Computed values

[HSE12] PbCd4Te5 (Imm2), (100) surface, 6.9 Å slab: computed band gap = 2.04 eV
[r²SCAN] Cu3Au-type Pt3Sn, Ni_{Sn}, site fraction 1/8 (remark: doubtful): net spin moment of the cell = 2.462 μB
[DFT-LDA] ZrTa2C (Cmmm), (100) surface, 9.6 Å film: density of states within about 0.2 eV of the Fermi level = 0.780 states/eV per atom
[SevenNet-l3i5 (machine-learned potential)] MgHgI2 (R-3m), (11-20) surface, 6.1 Å film: surface energy = 0.09 J/m²
[r²SCAN] Ca2PdAu (Fm-3m): volume = 22.5 Å³ per atom
[r2SCAN+rVV10] MnFe2PdNi2 (P4/mmm), (110) surface, 5.5 Å slab: magnetic moment = 2.01 μB per atom
[PET-OMat-S (machine-learned potential)] Pu4BiSb3 (Pm-3m): shear modulus (Hill average) = 28.21 GPa, Young's modulus (Hill average) = 70.93 GPa, highest zone-centre vibration of the computed cell = 132.1 cm⁻¹, energy of mixing from PuBi and PuSb in the Fm-3m structure = 5.942 meV/atom, Poisson's ratio (Hill average) = 0.257, longitudinal speed of sound in a polycrystal = 2.895 km/s
[HISS] IrCu2Al9 (P4/mmm), v_{Cu}^{0}, periodic cell with 48 atoms: density of states within about 0.4 eV of the Fermi level = 0.261 states/eV per atom
[GGA-PBEsol] Sc4NS (C2/m), (010) surface, 10.0 Å slab: work function = 3.08 eV
[r2SCAN+SOC] LaRhPdP2 (P4/nmm), (100) surface, 4.2 Å film: surface energy = 1.21 J/m²
[WC] K3WS4 (I-43m) (remark: doubtful: it includes the strain energy of another functional's geometry): formation energy = -1.05 eV per atom
[r²SCAN] Pd6AuSb2 (C2/m), v_{Sb}^{0}, supercell size: 36 atoms, reference: pure elements: formation energy = 1.99 eV